KNiRhCl6 (P312), neutral Kr interstitial, 27-atom cell by PBEsol+DMFT → largest local d moment surviving at long times in the paramagnet 1.880 μB, max. instantaneous d moment 1.914 μB
Ir3Rh2 (I4/mmm) by PBEsol+DMFT → largest local d moment surviving at long times in the paramagnet 0.096 μB, max. instantaneous d moment 1.299 μB
B2 AlCo (Pm-3m), Hf_Al defect, 12.5% Hf doping by PBEsol+DMFT → largest local d moment surviving at long times in the paramagnet 0.208 μB, max. instantaneous d moment 1.346 μB
N2Ru (Pnnm), (0 0 1) slab, 4.0 Å thin film by PBEsol+DMFT → largest local d moment surviving at long times in the paramagnet 0.171 μB, max. instantaneous d moment 1.504 μB, effective mass enhancement 1.194
BaO5RuSr2 (Imm2) by PBEsol+DMFT → largest local d moment surviving at long times in the paramagnet 1.207 μB, max. instantaneous d moment 1.826 μB, effective mass enhancement 2.844
CrN2W (R3m), (11-20) slab, 4.3 Å thin film by PBEsol+DMFT (remark: not the ground state) → largest local d moment surviving at long times in the paramagnet 4.032 μB, max. instantaneous d moment 4.164 μB
FeNi7 (P4/mmm) by PBEsol+DMFT → largest local d moment surviving at long times in the paramagnet 2.575 μB, max. instantaneous d moment 2.795 μB
GeSi2Ti3Zr3 (P31m), Va_Zr⁰ defect, supercell size: 27 atoms by PBEsol+DMFT → largest local d moment surviving at long times in the paramagnet 0.249 μB, max. instantaneous d moment 1.644 μB